Computed values

Within r2SCAN with a full core hole, a hydroxyl's O at interstitial H (charge +1) in amorphous indium gallium zinc oxide with an atomic ratio of In:Ga:Zn = 1:3:2 (remark: such values missed their lab check; a learned potential made the glass; some sites include a lasting rearrangement of the glass) is found to have an O K-edge XAS centroid (528–548 eV, 1 eV broadening, calibrated to the measured ZnO peak), averaged over the 6 sites bonded to 1 In and 1 Ga of 539.46 eV, a 4-site mean of the normalised first moment M1/M0 of the O K-edge XAS for absorbers bonded to 1 In, 1 Ga and 1 Zn (528–548 eV integration window, 1 eV broadening, calibrated against the measured ZnO peak) of 539.29 eV, an O K-edge XAS centroid (528–548 eV, 1 eV broadening, calibrated to the measured ZnO peak), averaged over the 3 sites bonded to 1 In and 1 Zn of 539.14 eV, an O K-edge XAS centroid (528–548 eV, 1 eV broadening, calibrated to the measured ZnO peak), averaged over the 5 sites bonded to 1 In and 2 Zn of 539.34 eV, a mean change in the oxygen K-edge X-ray absorption onset energy of the same atom on introducing the defect (35 sites) of 1.83 eV and an O K-edge absorption onset shift relative to the same atom without the defect, minimum over 35 sites of 1.13 eV.
An O atom (bonded to 1 In and 3 Zn; 2.77 Å from the defect) at interstitial H (charge -1; as H on metal; nearest metals Zn at 1.7 Å, Zn at 1.7 Å, Zn at 2.6 Å, Zn at 2.7 Å and Zn at 2.9 Å) in amorphous In-Zn-O with In:Zn = 1:2 was studied in HSE06 on r2SCAN geometries (remark: such values missed their lab check; a learned potential made the glass; usually not the lowest form at this charge; includes a lasting rearrangement of the glass), where its oxygen-17 quadrupolar coupling C_Q equals 2.70 MHz.
Within LAK on r2SCAN geometries, an O atom (bonded to 2 In and 1 Ga; 3.65 Å from the defect) at interstitial H (charge -1; as a hydroxyl; nearest metals Zn at 2.2 Å, In at 2.4 Å, In at 2.6 Å, In at 2.8 Å and Ga at 3.3 Å) in amorphous indium gallium zinc oxide with an atomic ratio of In:Ga:Zn = 2:3:1 (remark: such values missed their lab check; a learned potential made the glass; metals trap two of the electrons, and in HSE06 such forms are almost never as stable as charge +1) is found to have an oxygen-17 quadrupolar coupling C_Q of 5.37 MHz.
Within ωB97X-D3(BJ), gaseous BCl2OCH(CH2N(CH3)2)(CH3) is found to have a μ_tot of 7.20 D.
Within DFT-PBEsol, a single Rh adatom at a square-microfacet (A-type) step on the Pd(111) surface (remark: the adatom is metastable, as it's lower once it enters or rearranges the surface) is found to have a distance to the nearest Pd atom at the step's foot of 2.51 Å, a Bader charge at the foot of the step of 0.11 e and a size of the Hirshfeld local spin moment at the step foot of 0.84 μ_B.
A Si atom (bonded to 2 H and 2 N) of intact adsorbed SiH2(NMe2)2 on amorphous HfO2 surface with OH at an areal density of 6.7 nm⁻² (areal coverage of 0.84 per square nanometer) was studied in r2SCAN ΔSCF on r2SCAN+rVV10 geometries (remark: not checked against measurements; one small patch, and a learned potential made the glass), where its core-level Si 2p3/2 binding-energy shift (relative to Si bonded to 2 H and 2 N in gaseous SiH2(NMe2)2) equals -0.47 eV, its initial-state part of the Si 2p3/2 shift (relative to Si bonded to 2 H and 2 N in gaseous SiH2(NMe2)2) equals 0.54 eV and its final-state (screening) part of the Si 2p3/2 shift (relative to Si bonded to 2 H and 2 N in gaseous SiH2(NMe2)2) equals -1.01 eV.
An In atom (bonded to 5 O at 2.08 to 2.21 Å) in amorphous In-Zn-O with In:Zn = 5:1 (quenched structure 6, no defects) was studied in HSE06 on r2SCAN geometries (remark: such values missed their lab check, which had only other elements; a learned potential made the glass), where its ¹¹⁵In C_Q equals 227 MHz.
A C atom (in C11H10Co2O5; bonded to O and Co; one of 5 alike) of the adsorbed product of the step CCTBA → CO* + C11H10Co2O5* (CCTBA dissociates at its Co-C bond) on bare α-Al2O3(0001) (coverage 0.73 per nm²) was studied in PBEsol ΔSCF on r2SCAN+rVV10 geometries (remark: not checked against measurements; the product may have lower forms; less sure, as electrons probably drifted into a level that the hole pulls down), where its core-level C 1s binding-energy shift (relative to C bonded to O and Co in gaseous CCTBA, a mean over 6 such atoms) equals -1.04 eV.
Within r2SCAN+rVV10, W substituting for Si at the coincidence interface of C54 TiSi2(001) with two sheets of graphene (one solute atom per 0.59 nm², matched at 1:4 surface cells, rotated by 0.1°, graphene strained by -2.8% and -3.4%, with a the shortest axis and c the longest) (remark: the same calculation in r2SCAN missed its lab check; an idealized interface, with no sites tried inside the graphene; may depend strongly on the coverage; the fracture surfaces are metastable) is found to have an effect of solute on work of separation, per solute atom, Rice-Wang (positive = cohesion-enhancing, negative = embrittling), TiSi2-side fracture surface carrying the solute of -0.23 eV and a change in Griffith work of interfacial separation due to the solute, per unit area, solute on the TiSi2 free surface after cleavage of -0.06 J/m^2.
Within DFT-HSE06, Ca on Ga's site next to Zn on Ga's site in wurtzite GaN (space group P63mc) (charge -1, spin 1/2, about Cs symmetry, nucleus: Zn with 4 N at 2.00 to 2.03 Å, part of the defect, 2.03 Å from the atom with the most spin) is found to have a CQ(⁶⁷Zn) of 15.5 MHz, a ηQ of 0.32, a N↑ − N↓ in the atom's Voronoi cell of 0.012 electrons, a net s-electron spin within the atom's projector augmented-wave sphere of -0.005 electrons, a site-projected net spin of p character (PAW sphere) of -0.005 electrons and an atomic d spin population ρd (PAW sphere) of 0.024 electrons.
gaseous WH2F (name: fluorodihydridotungsten) was studied in binary-encounter-Bethe (BEB) theory on G0W0 levels//ωB97X-D3(BJ) (remark: not checked against measurements), where its total ionisation cross section σ_ion for 10 eV electrons equals 0.208 Å², its total ionisation cross section σ_ion for 12 eV electrons equals 0.663 Å², its total ionisation cross section σ_ion for 15 eV electrons equals 1.76 Å², its total ionisation cross section σ_ion for 20 eV electrons equals 3.61 Å², its total ionisation cross section σ_ion for 30 eV electrons equals 5.88 Å² and its total ionisation cross section σ_ion for 50 eV electrons equals 7.49 Å².
gaseous AlH(NMe3) (name: hydrido(trimethylamine)aluminium) was studied in binary-encounter-Bethe (BEB) theory on G0W0 levels//ωB97X-D3(BJ) (remark: not checked against measurements), where its electron kinetic energy at the ionisation cross-section peak (E_peak) equals 62 eV.
Within r2SCAN on r2SCAN+rVV10 geometries, a C atom (bonded to 3 H and C; one of 4 alike) of intact adsorbed Si(OEt)4 on clean W(110) (areal coverage of 0.88 per square nanometer) (remark: partly dissociated, with a bond stretched by over 18%; at best metastable, as a reacted form is lower) is found to have a C Bader charge (ground state) of 0.04 e, a Bader charge of C with the core hole (hole charge included) of -1.09 e, an adsorbate's uptake of Bader electrons in response to core ionisation (overstates the charge transfer) of 0.45 and a range (max − min) of C 1s shifts over like atoms in the initial-state approximation of 0.28 eV.
Within HSE06 ΔSCF on r2SCAN+rVV10 geometries, an F atom (bonded to Ta; F-Ta 1.84 Å) of intact adsorbed TaF5 on (101) surface of α-cristobalite SiO2 with a single-silanol density of 4.9 nm⁻² (areal coverage of 0.61 per square nanometer) (remark: not checked against measurements) is found to have a core-level F 1s binding-energy shift relative to F bonded to Ta in gaseous TaF5, a mean over 5 such atoms of -0.80 eV.
Within rev-vdW-DF2, the reaction Ru(C6H6)(chd)* → Ru(C6H6)* + chd* on Ru(10-15) precovered with 5.9 O per nm² (1.69 nm² cell, chd: 1,3-cyclohexadiene) (remark: this method missed its lab check on clean surfaces' barriers; the barrier may be far too high, as the path may not begin at the reactant's lowest pose; the layer rearranges into a higher form than its reference, and a lower one may exist; the search may have missed a lower arrangement of the layer; no saddle was found on the path) is found to have an Ea,app along the proposed path (gas-phase reactant as reference) of -2.44 eV and a shift in the gas-referenced energy maximum of the proposed path relative to the clean surface of 1.29 eV.
Within DFT-HSE06, a substitutional aluminum impurity at the scandium site in C-type scandium(III) oxide (Sc site with O coordination number 6 and average bond distance 2.12 Å, supercell moment 1 μB for charge +1, 0 μB for charge 0, metastable atomic arrangement for charge +1) (remark: from an extrapolated curve; such barriers missed their lab check, and real ones can be far lower) is found to have a hole capture barrier Eb (classical, CCD, initial charge state q = 0) of 0.14 eV and a ΔEb for h⁺ capture (Marcus), initial charge state 0 of 0.16 eV.
wurtzite GaN with Be on 4.17% of the cation sites and Sn on 4.17% of the cation sites (stress-free, one quasi-random Ga44Be2Sn2N48 cell, uniform polarization reversal through the layered hexagonal structure) was studied in DFT-PBEsol (remark: not checked against measurements), where its barrier height for polarization switching equals 444.9 meV per formula unit, its total energy change on polarization reversal with the dopant configuration frozen equals 0.0 meV per formula unit and its half of the polarisation reversal 2P_s along the c-axis equals 133.8 μC/cm².
Within HSE06 at r2SCAN's lattice, a complex of substitutional oxygen and substitutional oxygen in cubic diamond (carbon) (q = +1, point group Cs) is found to have an average O–C bond length over 2 neighbors, defect's O with the shorter nearest-C distance, 96-site supercell, single k-point of 1.401 Å and a mean O–C distance (3 C neighbours) at the defect O with the longer distance to its nearest C, 96-site cell, 1 k-point of 1.509 Å.
F_{i} migration in zircon-type ZrSiO4 (path: the lowest for long-range travel along one line, charge +1) was studied in DFT-r2SCAN (remark: a rival form or path lies close; not checked against measurements), where its pressure derivative of the migration barrier, dE_m/dP equals -2.7 Å^3, its dE_m/dε for in-plane biaxial strain, (001) plane (ε > 0 in tension) equals -26 meV/%, its min. dE_m/dε over orientations (uniaxial stress ∥ [100], tensile ε > 0) equals -61 meV/% and its (∂Em/∂ε)_max over orientations, uniaxial stress along [100], tension positive equals 36 meV/%.
O(ads) on HfSi(210) (Si termination, cell axes b < c < a) was studied in r2SCAN+rVV10//rev-vdW-DF2 (remark: the same calculation in rev-vdW-DF2 missed its lab check), where its formation energy referenced to gas-phase H2O and H2 equals -1.82 eV.
The reaction AlMe2(OiPr) → AlMe(OiPr)* + Me* (dissociative adsorption) on pristine amorphous InGaZnO4 (A_cell = 1.16 nm²) was studied in r2SCAN+rVV10 (remark: this method missed its lab check on barriers; a lower path may exist; one patch of a glass that a learned potential made), where its transition-state energy above the adsorbed reactants equals 0.34 eV, its ETS relative to the separated reactants equals -3.09 eV and its reverse activation energy equals 0.11 eV.
A Ga atom (bonded to 5 O at 1.84 to 2.14 Å) in amorphous Ga-Zn-O with Ga:Zn = 1:2 (quenched structure 5, no defects) was studied in DFT-r2SCAN (remark: such values missed their lab check; a learned potential made the glass), where its ⁷¹Ga NMR quadrupolar coupling parameter C_Q equals -23.5 MHz and its asymmetry parameter η of the electric field gradient tensor equals 0.36.
An In atom (bonded to 6 O; 3.72 Å from the defect) at an O vacancy holding one H (charge +1; as H on metal; the missing O was bonded to 2 In and 1 Ga; nearest metals Ga at 1.9 Å, In at 2.1 Å, In at 2.7 Å, In at 3.3 Å and In at 3.5 Å) in amorphous In-Ga-O with In:Ga = 2:1 was studied in DFT-r2SCAN (remark: such values missed their lab check, which had only other elements; a learned potential made the glass), where its ¹¹⁵In C_Q equals 410 MHz and its asymmetry parameter η of the electric field gradient tensor equals 0.69.
Within DFT-HSE06, Ti on Mg's site next to a vacancy of Mg in MgO (space group Fm-3m) (charge +1, spin 1/2, about Cs symmetry, nucleus: O with 6 Mg at 2.08 to 2.15 Å, 2.96 Å from the atom with the most spin) (remark: HSE06, which gave the structure, may spread the hole too far) is found to have a principal component of A(¹⁷O) with the smallest absolute value of 2.44 MHz, a ¹⁷O A-tensor eigenvalue of intermediate magnitude of 2.47 MHz, an oxygen-17 hyperfine interaction tensor eigenvalue farthest from zero of -8.67 MHz and an A_iso^core(¹⁷O) of 2.89 MHz.